First-principles data

At the DFT-r2SCAN level, Li3 S1 Sb1 Se3 in R3m, No. 160 shows a cell volume per atom of 31.3 Å³ per atom.

According to DFT-PBEsol, Ag1 Au3 Sn1 in C2/c, No. 15 has a ΔH$_{f}$ of -0.08 eV atom⁻¹.

According to SevenNet-l3i5 (machine-learned potential), K1 Li1 O2 Zn1 in C2/m, No. 12 (+3.6% uniaxial strain along [001], other dimensions held) has a strain energy per atom of 5.420 meV per atom and a uniaxial normal stress (compression negative) of 3.444 GPa.

According to vdW-DF-cx, Nb1 Pt1 Se2 Te2 in P$\bar{3}$m1, No. 164 (remark: doubtful: it includes the strain energy of another functional's geometry) has a ΔH$_{f}$ of -0.36 eV atom⁻¹.

According to revM06, Al3 B1 N1 P3 in Cm, No. 8 (+1% biaxial strain in the (010) plane) has a calculated bandgap of 2.27 eV.

According to DFT-HSE06, LiAuF2 in R-3m has a ΔH$_{f}$ of -1.89 eV atom⁻¹.

According to DFT-r2SCAN, Al2 Pu1 in P6/mmm, No. 191 (remark: not the ground state; doubtful: it relaxed to a cell whose proportions differ from the given one's by over 8%) has a ΔH$_{f}$ of -0.48 eV atom⁻¹. As measured, Al2 Pu1 (Fd-3m) has a formation enthalpy of -141.9 kJ/mol.

At the DFT-HSE06 level, Mo2 S8 Ta1 Ti1 in P$\bar{6}$m2, No. 187 (remark: doubtful: it includes the strain energy of another functional's geometry) shows a ΔH$_{f}$ of -1.05 eV atom⁻¹.